{"formula": "zinc-blende AlP", "sg": "F-43m, no. 216", "xc": "PBEsol", "one-third of the trace of the high-frequency dielectric tensor": 8.303, "directionally averaged long-wavelength refractive index": 2.881, "linear birefringence (e-ray index minus o-ray index)": 0.000, "measured": "electronic permittivity = 7.54, refractive index = 3 (zincblende, 300 K)"}
{"formula": "K2UO4", "sg": "I4/mmm", "case": "+3% biaxial strain in the (100) plane", "xc": "AK13", "one-third of the trace of the high-frequency dielectric tensor": 3.436, "directionally averaged long-wavelength refractive index": 1.854}
{"formula": "MgCu2HfTe4", "sg": "I-42m", "xc": "PBEsol", "remark": "doubtful", "one-third of the trace of the high-frequency dielectric tensor": 10.11, "directionally averaged long-wavelength refractive index": 3.180}
{"formula": "Hg3PbS2Se2", "sg": "Fmm2, no. 42", "xc": "PBEsol", "remark": "doubtful", "one-third of the trace of the high-frequency dielectric tensor": 9.719, "directionally averaged long-wavelength refractive index": 3.118}
{"formula": "C4H12I4N2", "sg": "P-1, no. 2", "case": "under 4 GPa pressure", "xc": "AK13", "one-third of the trace of the high-frequency dielectric tensor": 4.396, "directionally averaged long-wavelength refractive index": 2.097}
{"formula": "GaHg2LiSe4", "sg": "I-4, no. 82", "xc": "PBEsol", "remark": "doubtful", "one-third of the trace of the high-frequency dielectric tensor": 9.138, "directionally averaged long-wavelength refractive index": 3.023}
{"formula": "GaKFr2Cl6", "sg": "Fm-3m, no. 225", "xc": "AK13", "one-third of the trace of the high-frequency dielectric tensor": 2.401, "photon energy at which the absorption coefficient reaches 10 μm⁻¹ [eV]": 5.137, "reflectivity at 589 nm [%]": 5.430, "refractive index n (λ = 589 nm)": 1.608, "extinction coefficient k at 589 nm": 0.000, "refractive index n (λ = 193 nm)": 1.893}
{"formula": "MgCd4Se5", "sg": "I-4", "xc": "PBEsol", "remark": "doubtful", "one-third of the trace of the high-frequency dielectric tensor": 7.069, "directionally averaged long-wavelength refractive index": 2.659}
{"formula": "Sn3HfS6Se2", "sg": "P3m1, no. 156", "xc": "SOGGA", "remark": "doubtful", "one-third of the trace of the high-frequency dielectric tensor": 7.942, "directionally averaged long-wavelength refractive index": 2.818}
{"formula": "ordered Ga0.5Al0.5P0.5As0.5", "sg": "P3m1, no. 156", "case": "(0001)-plane biaxial strain: +3%, cell clamped out of plane", "xc": "PBEsol", "remark": "doubtful", "one-third of the trace of the high-frequency dielectric tensor": 11.37, "directionally averaged long-wavelength refractive index": 3.372}
{"formula": "IrAsTe", "sg": "Pca21", "xc": "PBEsol", "remark": "doubtful", "one-third of the trace of the high-frequency dielectric tensor": 19.25, "directionally averaged long-wavelength refractive index": 4.388}
{"formula": "ordered Mg0.5Zn0.5S0.5Se0.5", "sg": "Pm, no. 6", "case": "+0.8% (001) biaxial strain", "xc": "N12", "one-third of the trace of the high-frequency dielectric tensor": 5.132, "directionally averaged long-wavelength refractive index": 2.265}
{"formula": "MgCd2HgS4", "sg": "P3m1", "xc": "PBEsol", "remark": "doubtful", "one-third of the trace of the high-frequency dielectric tensor": 6.619, "directionally averaged long-wavelength refractive index": 2.573}
{"formula": "ZnAl4As4Te", "sg": "R3m", "xc": "PBEsol", "remark": "doubtful", "one-third of the trace of the high-frequency dielectric tensor": 9.659, "directionally averaged long-wavelength refractive index": 3.108}
{"formula": "Al2BAs3", "sg": "Imm2", "case": "+2.25% shear strain between [001] and [100]", "xc": "PBEsol", "remark": "doubtful", "one-third of the trace of the high-frequency dielectric tensor": 10.86, "directionally averaged long-wavelength refractive index": 3.295}
{"formula": "ordered IrPSe0.75S0.25", "sg": "R3, no. 146", "xc": "HLE16", "one-third of the trace of the high-frequency dielectric tensor": 16.30, "directionally averaged long-wavelength refractive index": 4.038}